First-principles data

compound	symmetry	system	method	remark	result
the reaction Ta(CH3)3Cl2* + SiCl3* → Ta(CH3)3Cl* + SiCl4* on Si-terminated TaSi2(10-12)	-	-	r2SCAN+rVV10//rev-vdW-DF2	this method puts whole depositions too far uphill	reaction energy (each species adsorbed separately) 0.84 eV
4H-silicon carbide	-	Co_Si, global-minimum configuration found for each charge state	HSE06	the spin is unsure; not checked against measurements	transition level above the valence band top at a hydrostatic volume change of -1.5% (-1/-2) 1.927 eV; transition level above the valence band top at a hydrostatic volume change of +1.5% (-1/-2) 1.858 eV; transition level above the valence band top at -2% biaxial strain in the (001) plane (-1/-2) 1.897 eV; transition level above the valence band top at +2% biaxial strain in the (001) plane (-1/-2) 1.715 eV; transition level above the valence band top at -1% strain under uniaxial stress along [100] in the most favourable orientation (-1/-2) 1.855 eV; transition level above the valence band top at +1% strain under uniaxial stress along [100] in the most favourable orientation (-1/-2) 1.847 eV
protolytic cleavage of a ligand from NbCl5 by HN(CH3)2 yielding Nb(N(CH3)2)Cl4 and HCl in the gas phase	-	-	r2SCAN-D4//ωB97X-D3(BJ)	the same calculation in ωB97M-V missed its lab check on activation energies	activation enthalpy at 298 K (from separated reactants, singlet path) 25.6 kJ/mol
SiH3 adsorbed on Mo(110) precovered with 2.7 N(CH3)2 per nm²	-	1.12 nm² cell	rev-vdW-DF2	this method missed its lab check on clean surfaces	formation energy (against SiH4(g) and H2(g)) -2.21 eV; change in adsorption energy from the clean surface (positive if weaker) -0.10 eV
gas-phase dissociative electron attachment e⁻ + SiMe2Br2 → SiMeBr2⁻ + CH3	-	-	r2SCAN-D4//ωB97X-D3(BJ)	not checked against measurements	thermochemical threshold energy at 0 K 1.38 eV
monoclinic HfO2(-111) hydroxylated to 2.3 bridged and 2.3 terminal OH groups/nm²	-	C atom (in C6H16HfN2; bonded to 3 H and N; C-N 1.47 Å) of the adsorbed product of the step O-H* + O-Hf(NEtMe)3* → (O)2Hf(NEtMe)2* + HNEtMe (earlier: Hf(NEtMe)4 binds at O-H and loses NEtMe as HNEtMe), surface coverage 0.76 nm⁻²	r2SCAN ΔSCF on r2SCAN+rVV10 geometries	its lab check passed, but had no case like this; the product may have lower forms	core-level C 1s binding energy (from the vacuum level of the adsorbate-free surface, calibrated to one measured line) 289.78 eV
Si_Hf defect at the head-to-tail 90° (011) domain wall in Pca21 Hf0.5Zr0.5O2	-	a twin that exchanges b and c, by the operation (a,c,b), cations ordered in planes that alternate along a, charge 0, defect at (0, 0, 0) of the non-polar parent's cell, one defect per 75 Å² of wall, wall moving with oxygen staying in its cation tetrahedron	HSE06 on r2SCAN+rVV10 geometries	not checked against measurements; the wall slides freely from some places; only estimated from the clean wall's barrier	highest overall climb for the wall to pass the defect (easier direction) 0.688 eV; highest overall climb for the wall to pass the defect (harder direction) 0.689 eV
(101) surface of α-cristobalite SiO2 with 4.9 Q³ silanols per nm²	-	reaction O-InMe2* + O → O-InMe(CH2)* + OH (hydrogen abstraction by a radical; following O-H* + InMe3 → O-InMe2* + CH4; the grafted In is bonded to one O and one OH of the surface), slab area 1.63 nm² per cell	HSE06-D3(BJ)//r2SCAN+rVV10	-	lowest unoccupied level of the slab (after the step, with any gaseous product gone, relative to vacuum) -3.23 eV
cubic indium(III) phosphide	F-43m, No. 216	Au_In, spin magnetic moments of 3 and 2 μB in charge states +1 and 0, respectively	r2SCAN	the spin is unsure; a lower electronic state was found; one charge would lose its carrier to a band; such values missed their lab check	emission width at 0 K (electron capture at charge +1) 0.11 eV
clean Ru(0001)	-	reaction Ru(tmm)(CO)3 → Ru(tmm)(CO)2* + CO* (Ru(tmm)(CO)3 = tricarbonyl(trimethylenemethane)ruthenium) at a full inhibitor layer of 1,3-dimethylimidazol-2-ylidene (bound by IMe → C5H7N2* + ½ H2; 3.8 per nm²), 1.57 nm² supercell, gas pressure 10 Pa	transition-state theory on rev-vdW-DF2//r2SCAN+rVV10	not checked against measurements; from a constrained structure, not a true saddle; the final products' energy is unknown; with estimated vibrations	log10 of the net rate per site in s⁻¹, ignoring competing reactions (150 °C) -47.0; log10 of the net rate per site in s⁻¹, ignoring competing reactions (250 °C) -38.3; log10 of the net rate per site in s⁻¹, ignoring competing reactions (350 °C) -32.3
a-Si3N4 with 4.3 NH2/nm² and 4.3 NH/nm²	-	reaction [C5H7O2]* + HfCp2Cl2 → Cl* + [C5H7O2]Hf(C5H5)2Cl (HfCp2Cl2 = dichlorobis(cyclopentadienyl)hafnium) at a full inhibitor layer of acetylacetone (enol) (bound by Hacac + NH2* → C5H7O2* + NH3; 3.4 per nm²), 1.16 nm² supercell, gas pressure 10 Pa	transition-state theory on r2SCAN+rVV10	not checked against measurements; from a constrained structure, not a true saddle; its edge-sharing tetrahedra may be unusually reactive; one patch of a glass that a learned potential made; the final products' energy is unknown; the slab has a lower form; with estimated vibrations	log10 of the net rate per site in s⁻¹, ignoring competing reactions (150 °C) -62.9; log10 of the net rate per site in s⁻¹, ignoring competing reactions (250 °C) -51.3; log10 of the net rate per site in s⁻¹, ignoring competing reactions (350 °C) -43.5
alpha-aluminum oxide	R-3c, No. 167	v_Al–Si_Al, charge -1, spin 1/2, about C1 symmetry, nucleus: O with 3 Al at 1.87 to 1.99 Å, with the most spin	r2SCAN on HSE06 geometries	-	quadrupole coupling eQVzz/h of ¹⁷O -11.1 MHz; net spin on the atom (in its Voronoi cell) 0.704 electrons
orthorhombic LuAlSi	Cmcm, No. 63	geometry optimized at the r²SCAN level, axis convention a < c < b	LAK + Boltzmann transport with a constant relaxation time	the same calculation in r2SCAN missed its lab check on Hall coefficients for a constant mean free path; the mean Hall coefficient's sign depends on the scattering that is assumed; so anisotropic that a polycrystal's value can lie far from the mean	ordinary weak-field Hall coefficient at 295 K (negative if electron-like) (field along a) -2.02 ×10⁻¹⁰ m³/C; ordinary weak-field Hall coefficient at 295 K (negative if electron-like) (field along b) -3.13 ×10⁻¹⁰ m³/C; ordinary weak-field Hall coefficient at 295 K (negative if electron-like) (field along c) 3.98 ×10⁻¹⁰ m³/C; ordinary weak-field Hall coefficient at 295 K (negative if electron-like) (averaged over directions) -0.390 ×10⁻¹⁰ m³/C
formation of RhH(SiHCl2)Cl(PF3) from RhCl(PF3) and SiH2Cl2 by gas-phase oxidative addition	-	-	PBE0-D3(BJ)//ωB97X-D3(BJ)	the same calculation in ωB97M-V missed its lab check on activation energies; a lower saddle may exist; one step's saddle wasn't found in DFT	transition-state enthalpy at 298 K (relative to the separated reactants, triplet path, step 2 of 2) 23.4 kJ/mol
the gas-phase dissociative electron attachment e⁻ + YCl3(NH3) → YCl2(NH3)⁻ + Cl	-	-	PBE0-D3(BJ)//ωB97X-D3(BJ)	not checked against measurements	thermochemical threshold energy at 0 K 4.77 eV
N-doped Pca2₁ Hf0.5Zr0.5O2 with N substituting on 3.12% of the anion sublattice and compensating O vacancies on 1.56% of O sites	-	at zero stress, one Hf16Zr16O61N2 SQS realization, spatially uniform switching, roles of polar and spacer layers exchanged	r2SCAN+rVV10	not checked against measurements	switching barrier 64.8 meV per formula unit; energy of the reversed state relative to the start, with the dopants left in place 33.7 meV per formula unit; spontaneous polarization (half the charge switched along c) 51.6 μC/cm²
cubic CaPtSi	P213, No. 198	r2SCAN-optimized geometry	LAK	-	mean Fermi velocity 6.35 ×10⁵ m/s
one additional Sn atom in an sp²-bonded amorphous BN network	-	charge: +1, configurational average over supercells	r2SCAN+rVV10 on r2SCAN geometries	not checked against measurements; the glass is a bond-switching model; a lower path may be missing; may be too low, as a lower state was found; charge or spin leaves the guest in some cells	barrier to migrate 10 Å from its lowest site 3.38 eV
SiClN(CH3)2–NiSi(010) adsorption system (nickel/silicon surface termination, Miller indices in the b < a < c setting)	-	-	optB88-vdW//rev-vdW-DF2	the same calculation in rev-vdW-DF2 missed its lab check	formation energy (against CH4(g), NH3(g), SiH4(g), HCl(g) and H2(g)) -1.32 eV
polar orthorhombic (Pca21) Hf0.5Zr0.5O2 with Ga on 6.25% of the cation sites and compensating vacancies on 1.56% of the O sites	-	(001) film at 0% biaxial strain, one quasi-random Hf15Zr15Ga2O63 cell, lowest unconstrained path found for polarization reversal in 32 formula units	HSE06 on r2SCAN+rVV10 geometries	-	theoretical band gap (at the transition state) 5.1 eV
aqueous oxidation of the Si-Sb bond of SiH2(OH)-SbH2 (a cluster model of antimony-doped silicon) by peracetic acid	-	stepwise oxidation mechanism, 3 additional explicit waters, etchant concentration 1 mol/L	ωB97M-V/SMD//B3LYP-D4	this method missed its lab check; the change with temperature is unreliable; B3LYP-D4 and ωB97M-V disagree, so the saddle may be misplaced	Gibbs energy barrier at 80 °C (largest rise from the reactants or any minimum reached first) 100.5 kJ/mol; log10 of the Eyring rate per bond in s⁻¹ (80 °C, 1 mol/L of etchant) -2.0
the gas-phase dissociative electron attachment e⁻ + In(EtCp)Me2 → InMe2⁻ + EtCp	-	-	B2GP-PLYP-D3(BJ)//ωB97X-D3(BJ)	not checked against measurements	thermochemical threshold energy at 0 K 1.44 eV
monoclinic ordered In0.125Al0.875N	Cm, No. 8	Zr_Al, chemically ordered alloy, 4b site, 4 N neighbors, mean bond length 1.90 Å	DD-RSH-CAM	this method missed its lab check on levels	emission width at 300 K (hole capture at charge 0) 0.63 eV
gaseous CrH⁺	-	cation of: chromium monohydride	ωB97M-V//ωB97X-D3(BJ)	-	ground-state spin multiplicity 5
SiH2Cl2 adsorption on fluorinated rutile-phase SnO2(110) (4.7 F_t and 4.7 F_br per nm²)	-	coverage 0.78 per nm², reacted: split into SiF2Cl2 (with F2 from the surface, unbound) and H2 (unbound), 2 Si-H bonds opened and 1 H-H bond formed	r2SCAN+rVV10	not checked against measurements; electrons probably enter the slab's conduction band, so it's sensitive to the cell and method; depends on the slab's thickness; other products may be lower	reactive adsorption energy from the gas (negative if exothermic) -1.73 eV
CH2NCH2(ads) on HfN(100) with Hf/N termination	-	-	RPBE//rev-vdW-DF2	the same calculation in rev-vdW-DF2 missed its lab check; the program warned about an electronic state	formation energy (against CH4(g), NH3(g) and H2(g)) 2.78 eV
Al(C2H5)3Cl(ads) on CoAl(110) with Al/Co termination	-	-	rev-vdW-DF2	-	net Bader charge on the adsorbate -0.55 e; work function change on adsorption (one adsorbate per 0.91 nm²) -0.68 eV; highest harmonic wavenumber of the adsorbate 2999 cm-1
adatom of O on free-standing monolayer MoS2 (2H) under 2% biaxial compression	-	-	HSE06	not checked against measurements	formation energy when neutral (from O2 gas) -0.30 eV
amorphous In2O3 containing one interstitial O2 molecule	-	at the edge of a void, where it stays an S = 1 O2 molecule at net charge 0, neither O attached to a metal atom	HSE06	a learned potential made the glass; not checked against measurements, and a related check on crystals missed; one site in one model	effective correlation energy U 0.44 eV
4-atom W nanocluster on the CH3-capped Si(111) surface, one CH3 per top Si atom	-	lowest total energy among the structures sampled, no cluster-surface reaction	rev-vdW-DF2	the same calculation in r2SCAN+rVV10 missed its lab check; rests on an intact structure that is metastable against reacting with the surface	binding energy per atom against isolated adatoms (positive if bound) 4.04 eV; energy per atom relative to the bulk metal 4.44 eV; binding energy per atom against free atoms (positive if bound) 4.29 eV; energy to split into adsorbed clusters of 2 and 2 atoms 5.82 eV
amorphous Ga-Zn-O with Ga:Zn = 1:1	-	O vacancy (charge +1; the missing O was bonded to 2 Ga and 1 Zn; nearest metals Ga at 1.8 Å, Zn at 2.2 Å, Ga at 2.9 Å, Zn at 2.9 Å and Ga at 3.2 Å)	HSE06 on r2SCAN geometries	not checked against measurements; a learned potential made the glass; this form is never the stable one in HSE06	standard deviation of the whole ESR pattern from In, Ga and H hyperfine splittings 110.1 mT; standard deviation of the whole ESR pattern from In, Ga and H hyperfine splittings (without the nucleus that adds most) 2.0 mT; participation ratio of the spin (as a share of a cell of about 160 atoms) 0.024
cubic carbon	Fd-3m, No. 227	[211] tensile deformation with full transverse and shear relaxation	r2SCAN	-	transverse strain (along [01-1], at 15% tensile strain) -0.7 %